Simulation summary

HSE06 hybrid DFT predicts that a (100)-oriented anti-K2NiF4-type Ca₄P₂O surface (film thickness 8.9 Å) has an ionization potential of 3.24 eV. Experiment gives CuInS2 (I-42d) an ionisation energy of 5.05 eV. HSE03 gives the (110) surface of chalcopyrite CuInS2 [I-42d] (7.8 Å film) an ionization potential of 5.68 eV. DFT (PBE) predicts that a (010)-oriented m-ZrO₂ surface (film thickness 10.5 Å) has an ionization potential of 3.65 eV. DFT (PBEsol) predicts that a (110)-oriented thortveitite-type In₂Si₂O₇ surface (film thickness 5.2 Å) has an ionization potential of 7.30 eV.